According to r²SCAN+rVV10, from the Fermi surface, ThSn₂N (space group P4/nmm) has a ⟨ωp⟩ of 3.82 eV.